non-crystalline SiO2 with 4.1 surface OH groups per square nanometer, tetrakis(dimethylamido)hafnium adsorbed on a full inhibitor layer of butyltrihydroxysilane (bound by Si(nBu)(OH)3 + H* → SiC4H11O2* + H2O; 2.8 per nm²), lateral cell area: 1.45 nm²
functional: transition-state theory on r2SCAN+rVV10
remark: not checked against measurements; one patch of a glass that a learned potential made; the slab has a lower form; with estimated vibrations
activation energy of non-dissociative desorption at 250 °C (Arrhenius): 1.28 eV
base-10 logarithm of the Arrhenius A factor for non-dissociative desorption in s⁻¹ at 250 °C: 22.3
log10 k_des (k_des in s⁻¹) for desorption of the intact molecule at 150 °C: 7.0
log10 k_des (k_des in s⁻¹) for desorption of the intact molecule at 250 °C: 9.9
log10 k_des (k_des in s⁻¹) for desorption of the intact molecule at 350 °C: 11.9

clean (110) facet of W, (cyclopentadienyl)tris(dimethylamido)hafnium adsorbed on a full inhibitor layer of butanethiol (bound by BuSH → C4H9* + S* + ½ H2; 2.7 per nm²), lateral cell area: 1.48 nm²
functional: transition-state theory on r2SCAN+rVV10
remark: not checked against measurements; with estimated vibrations
activation energy of non-dissociative desorption at 250 °C (Arrhenius): 0.80 eV
base-10 logarithm of the Arrhenius A factor for non-dissociative desorption in s⁻¹ at 250 °C: 19.1
log10 k_des (k_des in s⁻¹) for desorption of the intact molecule at 150 °C: 9.5
log10 k_des (k_des in s⁻¹) for desorption of the intact molecule at 250 °C: 11.4
log10 k_des (k_des in s⁻¹) for desorption of the intact molecule at 350 °C: 12.6

bare TiN(100), bis(cyclopentadienyl)ruthenium adsorbed on a full inhibitor layer of trimethoxy(propyl)silane (bound by Si(nPr)(OMe)3 → SiC5H13O2* + CH3O*; 1.7 per nm²), 1.78 nm² cell
functional: transition-state theory on r2SCAN+rVV10
remark: not checked against measurements; with estimated vibrations
activation energy of non-dissociative desorption at 250 °C (Arrhenius): 0.37 eV
base-10 logarithm of the Arrhenius A factor for non-dissociative desorption in s⁻¹ at 250 °C: 16.3
log10 k_des (k_des in s⁻¹) for desorption of the intact molecule at 150 °C: 11.8
log10 k_des (k_des in s⁻¹) for desorption of the intact molecule at 250 °C: 12.7

amorphous Si3N4 substrate (NH2 density 4.3/nm², NH density 4.3/nm²) after HBr-eliminating chemisorption of the MoO2Br2 precursor on N-H* to give N-MoO2Br*, H2 adsorbed, lateral cell area: 1.16 nm²
functional: transition-state theory on ωB97M-V//r2SCAN+rVV10
remark: not checked against measurements; one patch of a glass that a learned potential made; the precursor's own reaction is doubtful; the slab has a lower form
activation energy of non-dissociative desorption at 250 °C (Arrhenius): 0.03 eV
log10 k_des (k_des in s⁻¹) for desorption of the intact molecule at 150 °C: 12.5
log10 k_des (k_des in s⁻¹) for desorption of the intact molecule at 250 °C: 12.6
log10 k_des (k_des in s⁻¹) for desorption of the intact molecule at 350 °C: 12.6
log10 k_des (k_des in s⁻¹) for desorption of the intact molecule at 450 °C: 12.6

clean (111) facet of Cu, tetrakis(tert-butoxo)hafnium adsorbed, lateral cell area: 1.48 nm²
functional: transition-state theory on r2SCAN+rVV10
activation energy of non-dissociative desorption at 250 °C (Arrhenius): 1.61 eV
base-10 logarithm of the Arrhenius A factor for non-dissociative desorption in s⁻¹ at 250 °C: 22.0
log10 k_des (k_des in s⁻¹) for desorption of the intact molecule at 150 °C: 2.8
log10 k_des (k_des in s⁻¹) for desorption of the intact molecule at 250 °C: 6.5
log10 k_des (k_des in s⁻¹) for desorption of the intact molecule at 350 °C: 8.9
log10 k_des (k_des in s⁻¹) for desorption of the intact molecule at 450 °C: 10.7

non-crystalline Al2O3 with 7.2 surface OH groups per square nanometer, acetic acid adsorbed, lateral cell area: 1.11 nm²
functional: transition-state theory on ωB97M-V//r2SCAN+rVV10
remark: not checked against measurements; includes a surface proton's move; one patch of a glass that a learned potential made; the slab has a lower form
activation energy of non-dissociative desorption at 250 °C (Arrhenius): 1.36 eV
log10 k_des (k_des in s⁻¹) for desorption of the intact molecule at 150 °C: 2.2
log10 k_des (k_des in s⁻¹) for desorption of the intact molecule at 250 °C: 5.3
log10 k_des (k_des in s⁻¹) for desorption of the intact molecule at 350 °C: 7.4
log10 k_des (k_des in s⁻¹) for desorption of the intact molecule at 450 °C: 8.9

clean (0001) facet of Ru, pinacolborane adsorbed, lateral cell area: 1.01 nm²
functional: transition-state theory on r2SCAN+rVV10
activation energy of non-dissociative desorption at 250 °C (Arrhenius): 0.62 eV
base-10 logarithm of the Arrhenius A factor for non-dissociative desorption in s⁻¹ at 250 °C: 16.0
log10 k_des (k_des in s⁻¹) for desorption of the intact molecule at 150 °C: 8.5
log10 k_des (k_des in s⁻¹) for desorption of the intact molecule at 250 °C: 10.0
log10 k_des (k_des in s⁻¹) for desorption of the intact molecule at 350 °C: 10.9
log10 k_des (k_des in s⁻¹) for desorption of the intact molecule at 450 °C: 11.6

bare C54-TiSi2(001), tetrakis(dimethylamido)hafnium adsorbed on a full inhibitor layer of trimethoxy(propyl)silane (bound by Si(nPr)(OMe)3 → SiC5H13O2* + CH3O*; 1.3 per nm²), less one molecule per cell,, 1.57 nm² cell
functional: transition-state theory on rev-vdW-DF2//r2SCAN+rVV10
remark: not checked against measurements; the slab has a lower form; with estimated vibrations
activation energy of non-dissociative desorption at 250 °C (Arrhenius): 3.13 eV
log10 k_des (k_des in s⁻¹) for desorption of the intact molecule at 150 °C: -13.2
log10 k_des (k_des in s⁻¹) for desorption of the intact molecule at 250 °C: -6.1
log10 k_des (k_des in s⁻¹) for desorption of the intact molecule at 350 °C: -1.2

bare Pt(111), tricarbonyl(trimethylenemethane)ruthenium adsorbed on a full inhibitor layer of bis(dimethylamino)dimethylsilane (bound by SiMe2(NMe2)2 → SiC6H17N2* + ½ H2; 1.2 per nm²), 1.67 nm² cell
functional: transition-state theory on rev-vdW-DF2//r2SCAN+rVV10
remark: not checked against measurements; with estimated vibrations
activation energy of non-dissociative desorption at 250 °C (Arrhenius): 1.62 eV
log10 k_des (k_des in s⁻¹) for desorption of the intact molecule at 150 °C: -0.4
log10 k_des (k_des in s⁻¹) for desorption of the intact molecule at 250 °C: 3.3
log10 k_des (k_des in s⁻¹) for desorption of the intact molecule at 350 °C: 5.8

disordered RuO2 layer on Ru(0001), with 3.8 OH per nm² (a model of ruthenium's native oxide), HfCl4 adsorbed on a full inhibitor layer of acetic acid (bound by AcOH + OH* → C2H3O2* + H2O; 3.8 per nm²), 1.57 nm² cell
functional: transition-state theory on optB88-vdW//r2SCAN+rVV10
remark: not checked against measurements; its electronic state is in doubt; one patch of a glass that a learned potential made; with estimated vibrations
activation energy of non-dissociative desorption at 250 °C (Arrhenius): 1.79 eV
log10 k_des (k_des in s⁻¹) for desorption of the intact molecule at 150 °C: -2.6
log10 k_des (k_des in s⁻¹) for desorption of the intact molecule at 250 °C: 1.5
log10 k_des (k_des in s⁻¹) for desorption of the intact molecule at 350 °C: 4.2

bare Co(0001), bis(ethylcyclopentadienyl)ruthenium adsorbed on a full inhibitor layer of aniline (bound by aniline → C6H6N* + ½ H2; 2.0 per nm²), 1.47 nm² cell
functional: transition-state theory on r2SCAN+rVV10
remark: not checked against measurements; the inhibitors move aside, over an unknown barrier; with estimated vibrations
activation energy of non-dissociative desorption at 250 °C (Arrhenius): 0.76 eV
base-10 logarithm of the Arrhenius A factor for non-dissociative desorption in s⁻¹ at 250 °C: 18.2
log10 k_des (k_des in s⁻¹) for desorption of the intact molecule at 150 °C: 9.2
log10 k_des (k_des in s⁻¹) for desorption of the intact molecule at 250 °C: 10.9
log10 k_des (k_des in s⁻¹) for desorption of the intact molecule at 350 °C: 12.1

clean (110) facet of Mo, bis(acetylacetonato)dioxomolybdenum adsorbed on a full inhibitor layer of (dimethylamino)trimethylsilane (bound by SiMe3(NMe2) → SiC5H14N* + ½ H2; 2.0 per nm²), lateral cell area: 1.54 nm²
functional: transition-state theory on rev-vdW-DF2//r2SCAN+rVV10
remark: not checked against measurements; the inhibitors move aside, over an unknown barrier; with estimated vibrations
activation energy of non-dissociative desorption at 250 °C (Arrhenius): 2.98 eV
log10 k_des (k_des in s⁻¹) for desorption of the intact molecule at 150 °C: -13.3
log10 k_des (k_des in s⁻¹) for desorption of the intact molecule at 250 °C: -6.5
log10 k_des (k_des in s⁻¹) for desorption of the intact molecule at 350 °C: -1.9

amorphous HfO2 with 6.7 OH per nm², (cyclopentadienyl)tris(dimethylamido)hafnium adsorbed on a full inhibitor layer of ethanethiol (bound by EtSH + OH* → C2H5S* + H2O; 3.3 per nm²), less one molecule per cell,, 1.19 nm² cell
functional: transition-state theory on optB88-vdW//r2SCAN+rVV10
remark: not checked against measurements; one patch of a glass that a learned potential made; with estimated vibrations
activation energy of non-dissociative desorption at 250 °C (Arrhenius): 1.39 eV
log10 k_des (k_des in s⁻¹) for desorption of the intact molecule at 150 °C: 2.6
log10 k_des (k_des in s⁻¹) for desorption of the intact molecule at 250 °C: 5.7
log10 k_des (k_des in s⁻¹) for desorption of the intact molecule at 350 °C: 7.9

amorphous TiO2 with 4.1 OH per nm², tricarbonyl(trimethylenemethane)ruthenium adsorbed on a full inhibitor layer of butylphosphonic acid (bound by BuPO3H2 + OH* → PC4H10O3* + H2O; 3.4 per nm²), 1.46 nm² cell
functional: transition-state theory on optB88-vdW//r2SCAN+rVV10
remark: not checked against measurements; one patch of a glass that a learned potential made; with estimated vibrations
activation energy of non-dissociative desorption at 250 °C (Arrhenius): 0.84 eV
log10 k_des (k_des in s⁻¹) for desorption of the intact molecule at 150 °C: 7.6
log10 k_des (k_des in s⁻¹) for desorption of the intact molecule at 250 °C: 9.5
log10 k_des (k_des in s⁻¹) for desorption of the intact molecule at 350 °C: 10.8

hydroxylated m-ZrO2(-111) with 4.5 × 10¹⁴ bridging OH/cm², bis(2,4-dimethylpentadienyl)ruthenium adsorbed, lateral cell area: 1.33 nm²
functional: transition-state theory on ωB97M-V//r2SCAN+rVV10
remark: not checked against measurements
activation energy of non-dissociative desorption at 250 °C (Arrhenius): 1.11 eV
log10 k_des (k_des in s⁻¹) for desorption of the intact molecule at 150 °C: 4.4
log10 k_des (k_des in s⁻¹) for desorption of the intact molecule at 250 °C: 6.9
log10 k_des (k_des in s⁻¹) for desorption of the intact molecule at 350 °C: 8.6
log10 k_des (k_des in s⁻¹) for desorption of the intact molecule at 450 °C: 9.8